Simulation summary

Q: What does DD-RSH-CAM give for Cd2STe (I-42d)?
A: The calculated minimum direct energy gap is 1.676 eV.

Task: estimate the hybrid DFT (HSE06) result for Ba3CdO4 (Cmmm).
Answer: calculated minimum direct energy gap 2.980 eV

Q: What does DFT (PBEsol) give for ordered Sn0.25Ge0.75S0.5Te0.25Se0.25 (Cm) (remark: doubtful: the gap is so narrow that the bands may be crossed or inverted)?
A: The calculated minimum direct energy gap is 0.202 eV.

Q: What does HISS give for Na4TeO5 (I4) (fixed Ag4TeO5 cell)?
A: The calculated minimum direct energy gap is 4.512 eV.

Task: estimate the DFT (r2SCAN) result for SnPb4Se5 (R-3m) (-1.2% uniaxial strain parallel to [1-100]).
Answer: calculated minimum direct energy gap 0.398 eV

Task: estimate the hybrid DFT (HSE06) result for InB2Al2P5 (C2221).
Answer: calculated minimum direct energy gap 1.275 eV

Task: estimate the r2SCAN+rVV10 result for VNO2F6 (Cmmm) (P = 2 GPa).
Answer: calculated minimum direct energy gap 3.631 eV

Task: estimate the hybrid DFT (HSE06) result for Sc2In2P3F3 (C2) (-1.5% uniaxial strain parallel to [010]).
Answer: calculated minimum direct energy gap 1.348 eV, elastic strain energy 0.627 meV atom⁻¹ and uniaxial stress (+ tensile, − compressive) -0.609 GPa

Q: What does GW (G0W0@PBE) give for ordered Hf0.5Ti0.5O2 (Pm) (fixed HfZrO4 cell)?
A: The calculated minimum direct energy gap is 3.881 eV.

Q: What does r2SCAN0 give for ordered Sb2S0.5Se1.5Te (R3m)?
A: The calculated minimum direct energy gap is 1.284 eV.

Task: estimate the DD-RSH-CAM result for Si2H8N2 (P21/c).
Answer: calculated minimum direct energy gap 5.999 eV

Q: What does hybrid DFT (HSE06) give for ordered In0.75Ga0.25Te0.5S0.5 (F222)?
A: The calculated minimum direct energy gap is 0.406 eV.